r²SCAN predicts that H at an interstitial site in the Σ3(111)[1$\bar{1}$0] symmetric tilt grain boundary of bcc Mo (one H atom per 0.17 nm² of GB area, tension normal to the GB at 0 K, lateral lattice parameters fixed, 30-site bicrystal, minimum width 4.5 Å, GB spacing 14 Å, strain relative to the length of the clean bicrystal) has a distance between the H-Mo neighbours that the load stretches most (at 0% strain) of 2.21 Å and a radius of the largest void, to the nearest nucleus (at 0% strain) of 1.9 Å.